Computed values

Task: estimate the r2SCAN ΔSCF result for an O atom (neighbours Ga at 1.79 Å (which has 4 O), Zn at 1.97 Å (4 O), In at 2.06 Å (5 O); 2.7 Å from the defect) at an O vacancy (charge +2; the missing O was bonded to 2 Ga and 1 Zn; nearest metals Zn at 2.6 Å, Ga at 2.9 Å, Ga at 3.0 Å, Zn at 3.1 Å and Zn at 3.2 Å) in a-In–Ga–Zn–O with cation ratio In:Ga:Zn = 1:1:2 (remark: not checked against measurements; a learned potential made the glass; includes a lasting rearrangement of the glass; without the cell's charged background, about 0.2 eV higher per unit of positive charge).
Answer: O 1s core-level binding energy shift relative to the O average in the defect-free film 0.87 eV